Calculated properties

Li3RhO4 [Cmmm], +1% biaxial strain in the (010) plane | revPBE0 | frequency of the highest optical mode at Γ in the computed cell: 714.6 1/cm | maximum atom-resolved spin moment: 0.997 μB | E_strain: 0.833 meV atom⁻¹ | mean in-plane stress σ∥ (positive = tensile): 1.473 GPa
KN3 [R-3m, no. 166] | r2SCAN | static εr: 4.2; vs experiment: KN3 (I4/mcm): static permittivity = 6.9
Mg2Y [P6/mmm] | HSE06 | C13: 22.51 GPa | C33: 52.14 GPa | C44: 21.50 GPa | Poisson's ratio (Hill): 0.222 | polycrystalline longitudinal sound velocity: 5.129 km/s | transverse elastic wave velocity in the polycrystal: 3.066 km/s
Fe2RuIn3 [P4/mmm] | PBEsol | theoretical density: 9.797 g/cm^3 | average distance from each atom to its closest neighbor: 2.709 angstrom | lattice constant a: 3.256 angstrom | average distance from the In site to its first coordination shell: 2.883 angstrom
ordered Mg0.4Cd0.2Zn0.4S [I-4m2, no. 119] | r2SCAN | average electron effective mass: 0.24 m₀
SrAlGaS2Se2 [Ama2, no. 40] | r2SCAN | static εr: 8.9
TiPd2Cd [P4/mmm, no. 123] | r²SCAN+D3(BJ)-ATM | ΔEf: -0.54 eV atom⁻¹
CaZnBi [I4/mmm, no. 139] | PBEsol | ΔEf: -0.40 eV atom⁻¹
Sc4Fe3Ru [Im-3m] | r2SCAN (remark: doubtful) | ΔEf: -0.07 eV atom⁻¹
zinc-blende CdSe [F-43m] | PBEsol | average κL at 300 K: 9.187 W m-1 K-1 | Tr(κL)/3 at 300 K with zero isotopic mass variance: 9.538 W m-1 K-1; vs experiment: CdSe (wurtzite, P63mc): thermal conductivity = 6.2 W/(m K) (single crystal)
Sc2RuMg2 [I4/mmm, no. 139] | PET-OMat-S (machine-learned potential) | wavenumber of the lowest-lying optical phonon at the Brillouin zone centre (negative if imaginary): 116.1 1/cm
Ga4AlP2BiSb2 [Cm, no. 8] | TPSS (remark: doubtful: it includes the strain energy of another functional's geometry) | ΔEf: -0.17 eV atom⁻¹